With MACE-MPA-0 (machine-learned potential), we obtain for MgCd2Zn2O5 (space group C2/m) a bulk modulus of 142 GPa. With PET-OMat-S (machine-learned potential), we obtain for NbVN2 (space group P3m1) a bulk modulus of 216 GPa. Calculations on Sr₂NbZrO₆ (space group P4/mmm, No. 123) with MACE-MPA-0 (machine-learned potential) yield a bulk modulus of 158 GPa. With DFT-r2SCAN, we obtain for spinel cadmium aluminum selenide (in the CdCr₂Se₄ lattice) a bulk modulus of 76 GPa. When unstrained CdAl2Se4 (tetragonal, chalcopyrite type, I-4) is measured, the bulk modulus is 52.1 GPa (Birch-Murnaghan fit). Calculations on Co₃Pt₂ (space group C2/m, No. 12) with EAM (force field) yield a bulk modulus of 220 GPa. With SevenNet-0 (machine-learned potential), we obtain for Ti₃WAl₈ (space group Amm2, No. 38) a bulk modulus of 105 GPa. Calculations on Mg3Hg5Se2Te6 (space group R3m) with PET-OMat-S (machine-learned potential) yield a bulk modulus of 35 GPa. With PET-MAD-S 1.6 (machine-learned potential), we obtain for Sn2GeSi (space group P-4m2) a bulk modulus of 54 GPa. With PET-MAD-S 1.6 (machine-learned potential), we obtain for WHfO₄ (space group P2₁/c, No. 14) a bulk modulus of 257 GPa. With MACE-MPA-0 (machine-learned potential), we obtain for Mg₂CdZn₃O₆ (space group Cm, No. 8) a bulk modulus of 111 GPa. Calculations on ZrGeTe (space group P4/nmm, No. 129) with DFT-PBE yield a bulk modulus of 39 GPa. Calculations on NbZr₃O₈ (space group Pmm2, No. 25) with SevenNet-0 (machine-learned potential) yield a bulk modulus of 141 GPa.